Within r²SCAN+rVV10, C7H7NO4S (space group P21/c, No. 14) is found to have a calculated min. direct gap of 3.04 eV.
RuPdAl2 (space group P4/mmm, No. 123) was studied in r²SCAN, where its shortest Pd–Al distance equals 2.60 Å and its shortest Ru–Al distance equals 2.60 Å.
NiSbP (space group P213, No. 198) was studied in HSE06, where its calculated VBM–CBM gap equals 0.00 eV.
ordered Hf0.25Zr0.75 (space group Pmmn, No. 59) was studied in r²SCAN, where its σ_abs/V for a small spherical nanoparticle in water at λ = 400–700 nm equals 11 μm²/μm³ and its σ_abs/V for a small spherical nanoparticle in water at λ = 700–1350 nm equals 3.8 μm²/μm³.